First-principles data

| formula | space group | method | remark | elastic Debye temperature [K] |
|---|---|---|---|---|
| monoclinic AlAg6 | C2/m | DFT-PBEsol | - | 235.2 |
| triclinic Ag4B4TeSSe6 | P1 | PET-OMAD-S (machine-learned potential) | - | 236.8 |
| tetragonal Ru3OsTi4Hf8 | I4/mmm | SevenNet-l3i5 (machine-learned potential) | - | 174.1 |
| InAlPAs | P2221 | DFT-PBEsol | - | 328.9 |
| orthorhombic BaRbBr3 | Pmmn | PBEsol+D3(BJ) | - | 132.7 |
| Cs3Rb2CuBiSb | R3m | BLYP | - | 102.4 |
| FeCo3Ni2 | P-1 | EAM (force field) | - | 404.0 |
| BaSrCrNbO6 | F-43m | DFT-r2SCAN | not the ground state | 605.9 |
| monoclinic ZnMg3SrO5 | Cm | rigid-ion Morse (force field) | - | 551.4 |
| hexagonal PbInHf6 | P-6m2 | DFT-r2SCAN | - | 216.1 |
| W2S5O | I4/mmm | vdW-DF-C09 | - | 349.6 |
| AgSnCl3 | R-3 | DFT-PBEsol | - | 109.0 |